Calculated properties

We ran DFT (r2SCAN) on LuZrCo4B4 (P4/mmm) and found that its elastic shear modulus is 144 GPa and its Young's modulus E is 340 GPa.
We ran r²SCAN+rVV10 on a (110)-oriented Ca3MgSe4 surface (P4/mmm) and found that its ionization energy is 5.06 eV.
We ran DFT (r2SCAN) on Ta3AlC2 MAX phase and found that its A({0001})/A_total from the Wulff construction is 17.1 %.
When Zr3NiGa3 (C2/m) is calculated with DFT (r2SCAN), the average volume per atom is 17.8 Å^3/atom.
We ran DFT (r2SCAN) on a (21-30)-oriented Y4GeN3 surface (P63/mmc) (remark: on (21−30), next to Ge and Y) and found that its r2SCAN E_act for H2_ads dissociation is 0.04 eV, its r2SCAN dissociative adsorption energy of H2 (adjacent fragments) is -1.02 eV and its ETS(H2 dissociation, r²SCAN) is -0.18 eV.
When a (100)-oriented B1 lanthanum monobismuthide surface is calculated with r²SCAN+rVV10, the specific surface energy is 0.64 J m-2.
We ran DFT (PBEsol) on Cr8Ru (I4/mmm) and found that its weighted surface energy γ̄ (Wulff shape) is 3.47 J m-2, its equilibrium morphology flatness is 1, its elongation ratio of the Wulff shape is 1.05, its sphericity of the Wulff shape is 0.95 and its energy of formation of a 5 nm nanocrystal is 0.367 eV per atom.
We ran DFT (r2SCAN) on Tm3Pt5 (Cmcm) and found that its r²SCAN adsorption energy of H is -0.70 eV, its r²SCAN adsorption energy of CO is -1.629 eV and its E_ads(H) − E_ads(CO) (r²SCAN) is 0.93 eV.
When Y2Zr5Ir3 (Cmc21) is calculated with DFT (r2SCAN), the net magnetic moment μ is 0.00 μB/atom.
We ran r²SCAN+rVV10 on CsCuHfTe3 (P21/m) and found that its K0 is 28 GPa.
When FeNi2B (Pnma) is calculated with DFT (r2SCAN), the volumetric mass density is 8.02 g/cc, the signed distance to the hull of all other phases (positive above) is 37 meV/atom, the cohesive energy (E_coh) is 5.24 eV per atom and the density of states at the Fermi level is 0.53 per eV per atom.
When zircon-type hafnium(IV) silicate is calculated with DD-RSH-CAM with spin-orbit coupling, the calculated minimum direct energy gap less the fundamental gap with the dielectric-dependent range-separated hybrid DD-RSH-CAM is 0.41 eV.